DFT results

According to hybrid DFT (HSE06), the InCaBr3 (110) surface (Cmcm, #63) (8.0 Å thick film) has a calculated min. direct gap of 3.768 eV. According to PET-OMAD-S (machine-learned potential), Ga7N4P3 (R3m, #160) has a GH of 57.06 GPa, an E_Hill of 147.1 GPa, a second-order elastic constant C11 of 188.8 GPa, a second-order elastic constant C12 of 74.20 GPa, a second-order elastic constant C13 of 66.81 GPa and a second-order elastic constant C33 of 257.1 GPa. According to DFT (PBEsol), TiSiC2 (P-4m2, #115) has a wavenumber of the lowest-lying optical phonon at the Brillouin zone centre (negative if imaginary) of 136.0 cm⁻¹. According to PET-OMat-S (machine-learned potential), Ag5ZrSc4 (P4/mmm, #123) has a bulk modulus B of 82 GPa. According to DFT (PBEsol), the (100) surface of MnPd2Ga (I4/mmm) (7.9 Å film) has a work function of 4.5 eV. According to DFT (r2SCAN), the (11-20) surface of InAl3As4 (P3m1) (6.1 Å film) has an E_surf of 0.7 J/m2. According to GFN1-xTB (tight binding), neutral O in an interstitial position in MoTiS3Se (R3m, #160) (24-atom supercell) (remark: doubtful: it relaxed to a cell whose proportions differ from the given one's by over 8%) has a DOS within ~0.4 eV of EF of 0.459 states/eV per atom. At the hybrid DFT (HSE06) level, a Si dopant on a Bi site in Bi2AgPt (P-3m1, #164) (1/18 substitution) shows a DOS within ~0.4 eV of EF of 0.302 states/eV per atom. At the DFT (PBEsol) level, a neutral vacancy on the P sublattice (site 1 of 2) in Ga4PAs3 (Pm, #6) (32-atom supercell) shows an average nearest-neighbor outward relaxation at the defect site of -0.133 Å and a largest atomic shift in the host crystal of 0.481 Å. At the LDA+U level, an I dopant on a Br site in H4CoO2Br2 (C2/m, #12) (1/6 substitution) shows a net spin magnetisation per cell of 9 μ_B and a largest single-site spin moment (m_max) of 2.569 μ_B. At the r2SCAN+rVV10 level, a sheet of Hf2ZrV2Se10 (C2/m) (1 layer) shows a work function of 5.9 eV. According to PBEsol+SOC, Pt3CoFe2 (P4/mmm, #123) has a DOS within ~0.4 eV of EF of 0.969 states/eV per atom, a largest single-site spin moment (m_max) of 2.865 μ_B and a maximum absolute site-resolved orbital moment m_orb of 0.095 μ_B.